Simulation summary

Calculations on CuMnOSe (space group P4/nmm, tetragonal) with r2SCAN yield an energy above the hull (EAH) of 424 meV per atom, an energy of cohesion of 3.81 eV per atom and a density of 5.14 g/cm³.